DFT results

Within r2SCAN molecular dynamics, the Se PKA in tungsten selenide (WSe2) (2H polytype, bonded to 3 W, 150-atom cell at 0 K, at r2SCAN+rVV10's lattice, kicked about 3° off [000-1], 128° from pointing at a bonded neighbour, on a line that passes 0.2 Å from the W atom 4.9 Å ahead) is found to have a peak displacement of the struck atom (20.6 eV recoil) of 2.99 Å, a peak displacement of the struck atom (24.8 eV recoil) of 3.12 Å, a peak displacement of the struck atom (29.7 eV recoil) of 3.23 Å, a peak displacement of the struck atom (35.7 eV recoil) of 3.34 Å, a peak displacement of the struck atom (42.8 eV recoil) of 3.44 Å and a peak displacement of the struck atom (46.9 eV recoil) of 3.48 Å.
The S PKA in molybdenum sulfide (MoS2) (2H polytype, bonded to 3 Mo, 150-atom cell at 0 K, at r2SCAN+rVV10's lattice, kicked about 3° off the line of one of its bonds, towards that neighbour, 3° from pointing at a bonded neighbour, 47° from the c axis, on a line that passes 0.1 Å from the Mo atom 2.4 Å ahead) was studied in r2SCAN molecular dynamics, where its peak displacement of the struck atom (6.91 eV recoil) equals 0.75 Å, its peak displacement of the struck atom (11.9 eV recoil) equals 1.42 Å, its peak displacement of the struck atom (17.2 eV recoil) equals 2.11 Å, its peak displacement of the struck atom (20.6 eV recoil) equals 2.56 Å, its peak displacement of the struck atom (22.6 eV recoil) equals 2.77 Å and its peak displacement of the struck atom (24.8 eV recoil) equals 6.13 Å.